Simulation summary

Crystal; Space group; Case; Method; Remark; Result; observed
Ti₄H₅; P-42m; neutral vacant Ti site (Va_{Ti}), H-rich limit, 36-atom supercell; MACE-MPA-0 (machine-learned potential); -; ΔEf 1.62 eV; -
Pt₂Al₃; P-3m1; neutral vacant Al site (Va_{Al}) (11-fold site), in-plane strain: -0.8% biaxial, plane: (0001), cell size: 30 atoms, μ_Al at the Al-rich limit; r2SCAN meta-GGA; doubtful: it includes the strain energy of another functional's geometry; ΔEf 2.88 eV; -
Hf3TiSe8; C2/m; -; PBE+D3(BJ); -; "unit-cell parameter a 12.02 angstrom; cell length b 7.329 angstrom; c lattice constant 8.743 angstrom; density 7.214 g cm⁻³; interaxial angle β in the conventional cell 133.4 degrees; average layer-to-layer distance 6.011 angstrom"; -
rutile-type SiO₂(0 0 1) slab; -; 5.4 Å thin film; r2SCAN meta-GGA; -; ionization energy 8.32 eV; SiO2 (amorphous): ionisation energy = 9.4 eV
Sn2GeSi; C2/m; -; MACE-MPA-0 (machine-learned potential); without LO-TO splitting; highest Γ-point phonon frequency 329 1/cm; -
ordered Sn₀.₂₅Si₀.₇₅(1 0 0) slab; Pmn2₁; 6.0 Å slab, dangling bonds saturated with H; BLYP; -; E_vac − E_CBM 3.05 eV; -
trigonal Se; P3₁21; -; r2SCAN+D3(BJ); -; "unit-cell parameter a 4.325 angstrom; c lattice constant 5.020 angstrom"; a = 4.364, c = 4.959 Å (trigonal A8, 298 K)
geikielite (MgTiO₃); R-3; -; DFT (PBE); -; formation energy per atom -2.95 eV per atom; formation enthalpy = -1571.8 kJ/mol (298 K)
LiAgTaNbTe₆; Cm; -; DFT (PBEsol); -; "density 7.778 g cm⁻³; average nearest-neighbour interatomic distance 2.778 angstrom; unit-cell parameter a 15.29 angstrom; cell length b 3.646 angstrom; c lattice constant 8.843 angstrom; interaxial angle β in the conventional cell 90.80 degrees"; -
Sn₂Pt₂S₃Se₅; Pm; freestanding sheet, 2-layer stack; HSE06@PBE; doubtful; ionization energy 6.15 eV; -
CoNiSi₄(11-20) slab; R-3m; 5.6 Å thin film; DFT (PBE); doubtful: it includes the strain energy of another functional's geometry; surface energy γ 1.55 J/m2; -
TiMoS₂Se₂; P-6m2; neutral Mo antisite on the Ti site (Mo_{Ti}), supercell of 24 atoms; r2SCAN+D3(BJ); -; "average outward displacement of the defect's nearest neighbors -0.025 angstrom; largest host-atom relaxation distance 0.032 angstrom"; -
PbO-type FeTe; -; -; rev-vdW-DF2; -; "unit-cell parameter a 3.616 angstrom; c lattice constant 6.474 angstrom; density 7.198 g cm⁻³; average nearest-neighbour interatomic distance 2.566 angstrom; average layer-to-layer distance 6.474 angstrom"; a = 3.822, c = 6.281 Å (tetragonal, polycrystal, 300 K, XRD Rietveld refinement), density = 6.8 g/cm³ (tetragonal, 298 K)
KNaZn2F6; Fm-3m; -; DFT (PBEsol); doubtful; harmonic average of the effective mass of holes over crystal directions 1.119 mₑ; -
K₂SnO₃; Pnma; neutral vacant K site (Va_{K}), 24-atom supercell, referenced to the pure elements; SevenNet-0 (machine-learned potential); -; ΔEf 3.16 eV; -
TaGeSi; P3212; (0001) surface, 8.9 Å film; DFT (PBEsol); -; surface energy γ 2.28 J/m2; -
PdNi5; C2/m; (100) surface, 7.5 Å film; MEAM (force field); -; surface energy γ 1.89 J/m2; -
Pb₄Zr₂TiSnO₁₂; I4mm; -; DFT (PBEsol); -; harmonic average of the effective mass of holes over crystal directions 0.635 mₑ; -
Ba₂TiNbS₆(10-10) slab; P-3m1; 17.3 Å thin film; DFT (PBE); -; computed Eg 0.00 eV; -
TiSiN2O; Cc; (010) surface, 11.6 Å film; DFT (PBEsol); -; ionization energy 5.23 eV; -
WMo₂(1 1 0) slab; I4/mmm; 6.7 Å thin film; SevenNet-l3i5 (machine-learned potential); -; surface energy γ 2.61 J/m2; -
Ga2AlP3; P3m1; (11-20) surface, 3.8 Å film; DFT (PBE); doubtful: it includes the strain energy of another functional's geometry; surface energy γ 0.65 J/m2; -
WSSe; P3m1; sheet, 1 layer; HSE03; doubtful; E_vac − E_CBM 4.05 eV; -
Na3OCl; Pm-3m; neutral Cl vacancy, 40-atom cell; DFT (PBE); doubtful: the moment doesn't fit the electron count, so bands are partly filled on this k-mesh; "net magnetic moment of the simulation cell (spin only) 0.750 Bohr magnetons; largest atomic spin magnetic moment 0.049 Bohr magnetons"; -
AgPS₃(1 1 0) slab; C2/m; 22.6 Å thin film; PBE+D3; -; ionization energy 5.69 eV; -
PbHgSeTe; P6₃mc; -; PBE+D3(BJ); -; "unit-cell parameter a 4.400 angstrom; c lattice constant 16.81 angstrom; density 7.242 g cm⁻³; average nearest-neighbour interatomic distance 2.813 angstrom; average layer-to-layer distance 8.403 angstrom"; -
HfZrS4; C2/m; sheet, 3 layers; r2SCAN+D3(BJ); -; E_vac − E_CBM 5.27 eV; -
Ni; Fm-3m; neutral interstitial C (Cᵢ), supercell of 27 atoms; DFT-LDA; -; "near-Fermi-level density of states (DOS, window half-width ≈ 0.4 eV) 1.442 states/eV per atom; spin polarisation near the Fermi level -54.75 %; net magnetic moment of the simulation cell (spin only) 12.8 Bohr magnetons; largest atomic spin magnetic moment 0.614 Bohr magnetons"; -
ordered W₀.₇₅Mo₀.₂₅Si₂; Cmmm; neutral vacant W site (Va_{W}) (site 2 of 2), 36-atom supercell, referenced to the pure elements; PW91; doubtful: it includes the strain energy of another functional's geometry; ΔEf 2.94 eV; -
3R-MoS₂; -; freestanding sheet, 1L; r2SCAN+rVV10; -; average electron effective mass 0.47 mₑ; -
vysotskite (PdS); -; neutral vacant Pd site (Va_{Pd}) (site 2 of 3), supercell of 32 atoms; DFT (PBE); -; "average outward displacement of the defect's nearest neighbors 0.035 angstrom; largest host-atom relaxation distance 0.057 angstrom"; -
GeSi₂N₄; P2₁/m; O on the N site (O_{N}) (site 3 of 4), 1 out of 16; DFT (PBEsol); -; "net magnetic moment of the simulation cell (spin only) 1 Bohr magnetons; largest atomic spin magnetic moment 0.209 Bohr magnetons"; -